Computed values

Sc3RuAl3Sn2 [P-62m], (10-10) face, 6.0 Å slab by r2SCAN -> mean nearest-neighbour distance 2.685 Å, slab thickness d between the centres of the outermost atoms 4.510 Å, shortest interatomic distance 2.583 Å
Sr2TiPtO6 [I4/m], (100) face, 11.0 Å slab by HSE06 -> mean nearest-neighbour distance 2.008 Å, slab thickness d between the centres of the outermost atoms 10.60 Å, shortest interatomic distance 1.730 Å
Mg4ZnIn5 [P4/mmm], (110) face, 6.7 Å slab by r2SCAN -> mean nearest-neighbour distance 3.075 Å, slab thickness d between the centres of the outermost atoms 4.875 Å, shortest interatomic distance 2.878 Å
Ba6PtAs2 [C2/m], (010) face, 4.6 Å slab by PBEsol -> mean nearest-neighbour distance 2.962 Å, slab thickness d between the centres of the outermost atoms 4.122 Å, shortest interatomic distance 2.905 Å